DFT results

Task: estimate the MACE-MPA-0 (machine-learned potential) result for In1 Rh1 Ti4 (space group P4/mmm, No. 123).
Answer: elastic constant C44 83.48 GPa, Poisson's ratio (Hill average) 0.329, longitudinal speed of sound in a polycrystal 5.365 km/s, transverse speed of sound in a polycrystal 2.708 km/s and elastic Debye temperature 350.8 K

Task: estimate the PBEsol result for Al1 Nb1 Ta1 (space group Imma, No. 74).
Answer: elastic Debye temperature 393.3 K

Task: estimate the r²SCAN result for epsilon1-tricopper germanide (biaxially strained by -0.75% in the (001) plane).
Answer: computed band gap 0.0 eV

Task: estimate the r²SCAN+SOC result for Mg1 Na2 Te4 Zr1 (space group P2/m, No. 10).
Answer: volume 29 Å³/atom